Simulation summary

Compound & Space group & Functional & Cell volume per atom [Å^3/atom] \\
\hline
Ga2TeSe & R3m & PBE+D3(BJ) & 27.2 \\